Calculations on F₈HfSn₂ (space group C2/m, No. 12) with derived from the RPA on formation and cohesion (on r2SCAN's orbitals) yield a formation energy per fluorine atom in the random phase approximation of -4.16 eV.